First-principles data

Calculations on tetragonal HfWSe5 in I4mm with PET-MAD-S 1.6 (machine-learned potential) yield a volume of 40 Å³/atom.